Within r2SCAN, a pyrochlore LHO(331) slab in Fd-3m, cubic is found to have a γ_surf of 1.33 J/m². Ba4Bi3O10 in I4/mmm was studied in r2SCAN, with independent particles, where its Im(ñ) of the film at 365 nm equals 0.43 and its film refractive index at 365 nm equals 2.07. LuBiO4 in P4/nbm was studied in HSE06, where its magnetization M equals 0.00 μB/atom. Within Boltzmann equation in the hybrid HSE06, Sr2Mn2O5 in Pbam, orthorhombic (remark: without scattering by spins) is found to have a highest-to-lowest directional ratio of lattice thermal conductivity κ_l at 300 K obtained by solving the BTE with HSE06 of 1.56, a lowest directional lattice thermal conductivity at 300 K from the Boltzmann transport equation with HSE06 of 4.01 W/m-K, a direction-averaged lattice thermal conductivity κ_lat at 300 K from the HSE06 phonon BTE of 4.86 W/m-K and an average lattice thermal conductivity at 300 K for a grain size of 50 nm (HSE06) of 3.4 W/m-K.